Simulation summary

zinc-blende ZnTe(110)/hexagonal SrAs(10-10) / r²SCAN+rVV10 with HSE06 band edges / band offset VBM(ZnTe) − VBM(SrAs) -0.847 eV / band offset CBM(ZnTe) − CBM(SrAs) 0.616 eV
monoclinic V2O5(001) grown on trigonal Pd3P2S8(0001) / r²SCAN+rVV10 / work per unit area to separate the interface into two free surfaces 0.160 J/m2 / shortest film–substrate distance 3.06 angstrom / potential step due to the interface dipole 0.799 eV
Mo2Ni3P (R-3m) / DFT (r2SCAN) / shear modulus of elasticity 140 GPa / Young's modulus E 358 GPa
trigonal BeF2(10-11) grown on tetragonal LaOF(100) / r²SCAN+rVV10 / work per unit area to separate the interface into two free surfaces 0.892 J/m2 / shortest film–substrate distance 1.52 angstrom / potential step due to the interface dipole 1.64 eV